Crystal; Space group; System; Method; Remark; Result
cyclo[C(CH2CH3)(SiCl)CHCHCHCH] adsorbate on the Si-terminated (111) surface of NiSi2; -; -; rev-vdW-DF2; this method missed its lab check; ΔEf [CH4(g)/SiH4(g)/HCl(g)/H2(g) reference] 5.09 eV
the gas-phase dissociative ionization e⁻ + La(SH)3 → La(SH)2 + SH⁺ + 2 e⁻; -; -; PBE0-D3(BJ)//ωB97X-D3(BJ); not checked against measurements; 0 K thermochemical threshold energy 14.36 eV
bare RuAl(110) surface; -; "N atom (in C8H24N4Ta; bonded to 2 C and Ta; N-C 1.45 to 1.46 Å, N-Ta 2.01 Å) of reacted Ta(NMe2)5 (split into C8H24N4Ta (on Al and Ru), C2H5N (on Al and Ru) and H (on Ru)), coverage 1.00 per nm²"; r2SCAN on r2SCAN+rVV10 geometries; other products may be lower; "N Bader charge (ground state) -1.24 e; QTAIM charge of N in the presence of the core hole, including the hole's charge -1.18 e; Bader electron gain ΔN of the adsorbate in response to core ionization (overestimates the transferred charge) 0.78"
polar orthorhombic (Pca21) HfO2 with Sr on 3.12% of the cation sites and compensating vacancies on 1.56% of the O sites; -; (111) film at -1% biaxial strain, one quasi-random Hf31SrO63 cell, uniform polarization reversal with oxygen crossing the cation planes, through Pbcm; HSE06 on r2SCAN+rVV10 geometries; not checked against measurements; barrier height for polarization switching 179.4 meV per formula unit
gaseous Te(vinyl)2; -; name: divinyltellurium; ωB97M-V//ωB97X-D3(BJ); not checked against measurements; "vertical ionisation energy (VIE) 7.76 eV; ionization energy (adiabatic) 7.61 eV"
SiO2 on Si0.75Ge0.25(001) strained to Si; -; "Si atom (bonded to 1 O at 1.74 Å, 1 Si at 2.33 Å and 1 Ge at 2.44 Å; 3.1 Å from the defect's centre; 0.8 Å into the amorphous SiO2 from the interface) at an O vacancy with added F (charge -1; 3.8 Å into the amorphous SiO2 from the interface) in a stack"; HSE06 ΔSCF; "atoms' shifts narrowly missed their lab check; one small model of the interface; the alloy is an ordered stand-in; the frozen core made Si's shifts 12% too large in test molecules"; change in the same atom's Si 2p binding energy on introducing the defect -2.47 eV
an O vacancy in amorphous InGaZnO4 (cooled at 3 K/ps); -; 168-atom sample no. 8; HSE06 (relaxed in HSE06) + transition-state theory with r2SCAN prefactors; "a learned potential made the glass; not checked against measurements; corrected for the glass's own relaxation"; "log10 defect diffusivity (cm²/s), 100 °C, EF at conduction band minimum, trapping at q = 0 -23.5; log10 defect diffusivity (cm²/s), 200 °C, EF at conduction band minimum, trapping at q = 0 -18.8; log10 defect diffusivity (cm²/s), 300 °C, EF at conduction band minimum, trapping at q = 0 -15.8; log10 defect diffusivity (cm²/s), 400 °C, EF at conduction band minimum, trapping at q = 0 -13.7"
gaseous WSF4; -; from the crystal with space group Pca21, 8 formula units per primitive cell; rev-vdW-DF2; -; "permanent electric dipole moment (μ) 1.06 D; lowest harmonic vibrational wavenumber 122 cm-1"
gas-phase negative ion formation via e⁻ + O2CH → HCO + O⁻; -; parent molecule: the neutral radical of the formato ligand; r2SCAN-D4//ωB97X-D3(BJ); not checked against measurements; 0 K thermochemical threshold energy 3.10 eV
Sc2Ni; No. 227; r2SCAN structure; LAK + Boltzmann transport with a constant mean free path; the same calculation in r2SCAN missed its lab check; ordinary RH at 295 K (low-field limit, negative if electron-like) 1.46 ×10⁻¹⁰ m³/C
a free-standing (100) film of 6 cation layers cut from rutile (P42/mnm) SnO2; -; 2×1 cell, with 2 NH3 taken up on each face per 30 Å² cell; r2SCAN+rVV10; not checked against measurements; "ECoN in cation layer 1 from the surface (mean of both sides) 5.9; ECoN in cation layer 2 from the surface (mean of both sides) 6.0; ECoN in cation layer 3 from the surface (mean of both sides) 6.0"
gas-phase dissociative ionization e⁻ + HfCp(OH)3 → Hf(OH)3 + Cp⁺ + 2 e⁻; -; -; PBE0-D3(BJ)//ωB97X-D3(BJ); not checked against measurements; 0 K thermochemical threshold energy 12.27 eV
amorphous Sc2O3 network; -; reaction Sc-O + H2O → Sc-OH + H-O of one molecule with one Sc-O bond, at one 2.02 Å bond picked for a low transition state, with the attacked Sc bonded to 6 O, and the leaving O to 3 Sc at angles of 98° and 123° to the bond; PBE0-D3(BJ) on r2SCAN+rVV10 geometries; "a learned potential made the glass; the attacked bond doesn't fully break"; "computed zone-centre energy gap of the cell at the reaction's saddle point 6.38 eV; computed Γ-point band gap of the product supercell 6.41 eV"
Ru(0001) (clean surface); -; "bis(ethylcyclopentadienyl)ruthenium adsorbed on a full inhibitor layer of hexanethiol (bound by HexSH → C6H13S* + ½ H2; 5.7 per nm²), less one molecule per cell,, 1.57 nm² cell"; rev-vdW-DF2//r2SCAN+rVV10; not checked against measurements; adsorption energy of the intact molecule, negative when bound -0.50 eV
cubic boron arsenide; No. 216; Na in an interstitial position, charge +1; DFT (r2SCAN); -; "d(Na–B) for the 4 closest B atoms 2.19 Å; Na–B bond-stretching stiffness for each of the 4 B atoms closest to Na 6.2 eV/Å²; d(Na–As) for the 6 closest As atoms 2.50 Å; Na–As bond-stretching stiffness for each of the 6 As atoms closest to Na 5.3 eV/Å²"
cubic aluminum antimonide; -; Ni incorporated on the Al sublattice; r2SCAN+rVV10; this charge state isn't settled; Q_Bader(Ni), q = +1 -0.07 e
gaseous (CH3)3CNH2; -; -; PBE0-D3(BJ); -; "R(C-H) 1.09 Å; d_min(C-C) 1.520 Å; longest carbon-carbon bond length 1.53 Å; R(C-N) 1.46 Å; R(N-H) 1.01 Å"
Sc4Ru7Ge6; No. 229; r2SCAN structure; LAK; -; "ballistic conductance per unit area across the (001) plane 0.303 ×10¹⁵ S/m²; ballistic conductance per unit area across the (110) plane 0.307 ×10¹⁵ S/m²; ballistic conductance per unit area across the (111) plane 0.307 ×10¹⁵ S/m²"
La2O3 (lanthana); No. 164; A-type structure, in shear on (10-11) along [-12-10], other stresses relaxed; DFT (r2SCAN); the indices depend on the axes' setting, which may be turned 180° about c from the usual one; stiffness of the softest long-wavelength acoustic mode at a shear strain of 24.5% 5.4 GPa
one manganese atom on a suspended hexagonal BN single layer with one nitrogen monovacancy; -; -; r2SCAN+rVV10; this method missed its lab check; "binding energy at the most stable site, relative to the free atom (positive = bound) 2.53 eV; energy relative to bulk Mn at its deepest site 0.93 eV; most favourable site energy, adatom on the perfect sheet taken as zero -2.36 eV"
amorphous Si3N4 film surface with NH2 and NH site densities of 4.3 and 4.3 nm⁻², respectively; -; "reaction Ru(tmm)(CO)3 → Ru(tmm)(CO)2* + CO (Ru(tmm)(CO)3 = tricarbonyl(trimethylenemethane)ruthenium) at a full inhibitor layer of trichloro(propyl)silane (bound by Si(nPr)Cl3 + H* → SiC3H7Cl2* + HCl; 2.6 per nm²), 1.16 nm² cell"; rev-vdW-DF2//r2SCAN+rVV10; "not checked against measurements; its edge-sharing tetrahedra may be unusually reactive; one patch of a glass that a learned potential made; the slab has a lower form"; "reaction energy from the separated reactants to the adsorbed products 1.34 eV; ΔE, separated reactants → separated products 1.49 eV"
outward migration of nitrogen at Cu(111); -; 2.0 N atoms/nm², from its most stable site 2.15 to 4.3 Å deep to that up to 2.15 Å deep; RPBE + harmonic transition-state theory on rescaled rev-vdW-DF2 geometries and vibrations; -; "common logarithm of the first-order rate constant (s⁻¹) at 200 °C -0.8; common logarithm of the first-order rate constant (s⁻¹) at 300 °C 1.6; common logarithm of the first-order rate constant (s⁻¹) at 400 °C 3.3"
clean C54-TiSi2(001); -; Cl atom (bonded to Ti of the surface) of reacted SiMe3Cl (split into C3H9Si (on Si and Ti) and Cl (on Ti)), coverage 0.64 per nm²; PBEsol ΔSCF on r2SCAN+rVV10 geometries; "its lab check passed, but had no case like this; the thin slab distorts; the surface is metastable, as it has a lower form; other products may be lower"; Cl 2p3/2 BE (vs. EF, one-point calibration to experiment) 198.21 eV
polar orthorhombic hafnia; No. 29; Ce incorporated on the Hf sublattice; DD-RSH-CAM; not checked against measurements; luminescence band width at room temperature for capture of a hole by the defect with charge -1 0.73 eV